Task: estimate the r²SCAN+rVV10 result for the (011) face of Hf0.5Zr0.5O2 in the polar o-phase (Pca2_1) (polar axis c, with water at a chemical potential of -1.0 eV from a free molecule's energy at 0 K, lowest termination found, mean of both sides, with H⁺ taken off on the polarization's positive face and H⁺ added on its negative one) (remark: not checked against measurements).
Answer: water coverage 8.0 H2O per nm²